Compound, Functional, VBM of the film relative to the substrate [eV], CBM of the film relative to the substrate [eV]
P63mc ZnO(0001)A on Fm-3m Li2O(111), r2SCAN+rVV10 with HSE06 band edges, 0.766, -3.38
cubic NaBr (110)/double perovskite Ca₃WO₆ (101̄) heterointerface, r2SCAN+rVV10 with HSE06 band edges, 0.200, 0.918
NaCl-type LiI (100)/cubic Y₂O₃ (110) heterointerface, r2SCAN+rVV10 with HSE06 band edges, 1.37, 0.654
tetragonal ScVO₄ (101)/hexagonal BN (0001) heterointerface, r2SCAN+rVV10 with HSE06 band edges, -0.559, -1.94